DFT results

We ran r²SCAN on nickel triphosphide (space group #204) and found that its elastic modulus c11 is 251 GPa, its elastic modulus c12 is 65.5 GPa and its elastic modulus c44 is 78.2 GPa.

When C14H12N2O2 (space group Pc) is calculated with r2SCAN+rVV10, the elastic modulus c11 is 24.2 GPa, the elastic modulus c12 is 8.0 GPa, the elastic modulus c13 is 8.5 GPa, the elastic modulus c22 is 14.5 GPa, the elastic modulus c23 is 10.9 GPa and the elastic modulus c33 is 18.5 GPa.

When Zr5Mn4Au (space group #123) is calculated with r²SCAN, the elastic modulus c11 is 154 GPa, the elastic modulus c12 is 39.3 GPa, the elastic modulus c13 is 79.0 GPa, the elastic modulus c33 is 115 GPa, the elastic modulus c44 is 64.3 GPa and the elastic modulus c66 is 33.9 GPa.

When Ti4PN2 (space group #63) is calculated with r²SCAN, the elastic modulus c11 is 338 GPa, the elastic modulus c12 is 159 GPa, the elastic modulus c13 is 150 GPa, the elastic modulus c22 is 293 GPa, the elastic modulus c23 is 162 GPa and the elastic modulus c33 is 362 GPa.